Q: What does DFT-r2SCAN give for the (010) surface of W2TeS3 (Imm2) (remark: on (010), next to W)?
A: The E_FS(H₂ dissociation, adjacent fragments, r²SCAN) is -2.19 eV.

Task: estimate the G0W0 from r2SCAN result for Ba3Zr2O7 (I4/mmm) (start: r²SCAN).
Answer: smallest direct quasiparticle gap from G0W0 on top of r2SCAN 5.41 eV and minimum direct gap minus fundamental gap from G0W0 on top of r2SCAN 0.21 eV

Task: estimate the the study of a defect (r2SCAN, against HSE06's band edges) result for Clᵢ in CoSb2-type iridium pernitride.
Answer: defect formation energy E_f (E_F at midgap, most favorable chemical potentials) 12.87 eV and interstitial formation energy at mid-gap (elemental reference) 11.67 eV

Task: estimate the r2SCAN+rVV10 result for BaCu2Se2 (Pnma).
Answer: magnetic moment 0.00 μ_B/atom

Q: What does r2SCAN with the RPA's correction give for V_N⁰ in MoMg₃N₄ (Pmn2₁, orthorhombic)?
A: The formation energy of a neutral N vacancy including the random phase approximation correction is 3.44 eV.

Task: estimate the DFT-PBEsol result for Ga₇Cu₈YO₁₆ (C2/m, monoclinic).
Answer: shear modulus 56 GPa and tensile modulus 150 GPa

Task: estimate the DFT-PBEsol result for InPt₂Dy(11-20) (P6₃/mmc, hexagonal).
Answer: work function Φ 4.07 eV

Q: What does HSEsol give for SiCH4Br (Pbca)?
A: The calculated band-gap energy is 6.01 eV.

Q: What does DFT-r2SCAN give for AlSc₂Te (Cmcm, orthorhombic)?
A: The mass per unit volume is 4.37 g/cm3, the signed distance to the hull of all other phases (positive above) is 27 meV atom⁻¹, the cohesive energy per atom is 4.36 eV/atom and the DOS(E_F) is 0.67 per eV per atom.

Task: estimate the r2SCAN+rVV10 result for Sn₃In₈Cd₄MnAs₁₆ (I-4m2, tetragonal).
Answer: enthalpy of formation -0.24 eV/atom

Q: What does DFT-r2SCAN give for BaGeTeO₆(11-22) (P312, trigonal) (on: cation)?
A: The E_ads(H₂O) on a metal or metalloid ion is -0.83 eV, the E_ads(NH₃) on a metal or metalloid ion is -1.08 eV and the relative energy of adsorption ΔE_ad(H₂O) − ΔE_ad(NH₃) at a surface metal or metalloid ion is 0.25 eV.

Q: What does DFT-r2SCAN give for Ti4MoRe5 (P4/mmm)?
A: The enthalpy of formation is -0.40 eV/atom.

Task: estimate the the study of a defect (r2SCAN, against HSE06's band edges, with one trapped carrier's self-interaction removed) result for Ga_Ge in strontium germanate (SrGeO₃) (Pm-3m, cubic).
Answer: defect formation energy E_f (E_F at midgap, most favorable chemical potentials) 1.12 eV

Task: estimate the DFT-r2SCAN result for Tc₂ZrHf (Fm-3m, cubic).
Answer: magnetic moment 0.00 μ_B/atom

Q: What does DFT-r2SCAN give for the (213) surface of AgHgF4 (I4/mcm) (remark: may be polar)?
A: The surface formation energy is 0.51 J/m^2.

Q: What does r2SCAN+rVV10 give for AlNd₅Se₄ (I4/m, tetragonal) (remark: 89% if the elements aren't told apart)?
A: The relative area of the most exposed facet family in the Wulff construction is 55 %.